Simulation summary

InP containing 4×10¹³ Cd atoms/cm³ and strained by +0.6% by VASP (PBEsol) => binding energy E_b 36.1 meV, r.m.s. radius 2.81 nm
GaP containing 1×10¹³ Be atoms/cm³ and strained by +0.6% by effective-mass theory with HSE06 parameters and dopant level => binding energy E_b 44.5 meV
GaP (dopant: Mg, dopant density: 1.2×10¹⁵/cm³, applied strain: +0.52%) by VASP (r2SCAN) => binding energy E_b 45.3 meV, r.m.s. radius 2.47 nm
SiC with 8×10¹⁶ cm⁻³ P at +0.6% strain by VASP (PBEsol) => binding energy E_b 44.0 meV, r.m.s. radius 2.98 nm, carrier freeze-out temperature 169 K